trigonal V3Si2O5(OH)4 [P31m] / DFT-HSE06 / maximum absolute site-projected moment within V spheres: 2.19 Bohr magnetons
Ti3Ta3Sn2 [R32] / DFT-r2SCAN / local magnetic moment on Ti: 0.38 Bohr magnetons / local magnetic moment on Ta: 0.05 Bohr magnetons
cubic SrCu4F12 [Im-3] / DFT-r2SCAN / L*: 59 / redness (a*): -13 / yellowness (b*): 10 / chroma (C*ab): 17
monoclinic CaAu8In2 [C2/m] / DFT-r2SCAN / ωp: 5.60 eV / rms band velocity at the Fermi level: 9.59 ×10⁵ m/s / product of resistivity and mean free path: 15.8 ×10⁻¹⁶ Ω m² / smallest principal plasma frequency: 4.98 eV / max. plasma freq.: 5.99 eV / electrical resistivity times electron mean free path (ρ·λ) for transport along the best axis: 13.7 ×10⁻¹⁶ Ω m²